DFT results

[PET-OMat-S (machine-learned potential)] trigonal TaV3Ga2C2 [P3m1]: elastic constant C44 = 141.8 GPa, Poisson's ratio (Hill average) = 0.221